Calculated properties

1. Y4As2PSb in Cmmm: BLYP (remark: doubtful: it includes the strain energy of another functional's geometry) alloy formation enthalpy from the Cmmm parent compounds Y4As3Sb and Y4P3Sb -7.270 meV per atom